Within HSE06, trigonal Sr2CN2F2 (space group #164) (+1% uniaxial strain along [1-100]) (remark: without LO-TO splitting) is found to have an ω_max(Γ) of 2149 1/cm. tetragonal SnFe6Ge (space group #123) (on the lattice of Fe6AlGe) was studied in PET-OMat-S (machine-learned potential) (remark: without LO-TO splitting), where its ω_max(Γ) equals 297 1/cm. Within PET-OMAD-S (machine-learned potential), cubic MoW3 (space group #223) (remark: without LO-TO splitting) is found to have an ω_max(Γ) of 236 1/cm. tetragonal GaPt2Ti3 (space group #123) was studied in LDA (remark: without LO-TO splitting), where its ω_max(Γ) equals 301 1/cm. Within optB86b-vdW, tetragonal HfSe (space group #109) (on the lattice of HfS) (remark: without LO-TO splitting) is found to have an ω_max(Γ) of 279 1/cm. Within r2SCAN, YTlPbI6 (space group P312) (remark: without LO-TO splitting) is found to have an ω_max(Γ) of 155 1/cm. Within PBEsol, Cd2HgS2Te (space group P3m1) (remark: without LO-TO splitting) is found to have an ω_max(Γ) of 284 1/cm. gamma''-Ni3Nb (space group #139) (+2% uniaxial strain along [001]) was studied in PBEsol (remark: without LO-TO splitting), where its ω_max(Γ) equals 248 1/cm.